DFT results

harmonic transition-state theory on r²SCAN+rVV10//rev-vdW-DF2 predicts that the reaction Ru(cymene)(chd)* + O* → Ru(cyclo[C(CH(CH3)2)CHCHC(CH2)CHCH])(chd)* + OH* on Ru(0001) (chd: 1,3-cyclohexadiene, cymene: p-cymene) (remark: the same calculation in rev-vdW-DF2 missed its lab check on barriers; an adsorbate's ring lies on the surface, and has nearly left its metal) has a log10 of the reverse rate coefficient in s⁻¹ per surface site at 300 °C, for unit coverages of the reacting species of -20.2.